LiNbO3-type manganese metastannate
functional: PBEsol
a-axis lattice constant: 5.363 Å
c: 14.07 Å